1. TaN [P$\bar{6}$m2], rhodium impurity atoms dissolved, element-rich limits at μ$_i$ = μ$_i$(pure element) or where a vacancy formation energy reaches zero, other compounds neglected: RPBE on r²SCAN geometries (remark: the same calculation in r2SCAN missed its lab check) Ta-rich equilibrium activation enthalpy of diffusion via V_Ta, with its most stable site as the zero of energy 5.56 eV, equilibrium activation energy for diffusion by the N vacancy mechanism, relative to its most stable site (Ta-rich limit) 8.27 eV, equilibrium activation energy for diffusion by the Ta vacancy mechanism, relative to its most stable site (N-rich limit) 3.67 eV, N-rich equilibrium activation enthalpy of diffusion via V_N, with its most stable site as the zero of energy 13.94 eV
2. Ta$_2$N [P$\bar{3}$1m], potassium impurity atoms dissolved, element-rich limits at μ$_i$ = μ$_i$(pure element) or where a vacancy formation energy reaches zero, other compounds neglected: RPBE on r²SCAN geometries (remark: the same calculation in r2SCAN missed its lab check) Ta-rich equilibrium activation enthalpy of diffusion via V_Ta, with its most stable site as the zero of energy 5.60 eV, equilibrium activation energy for diffusion by the Ta vacancy mechanism, relative to its most stable site (N-rich limit) 4.42 eV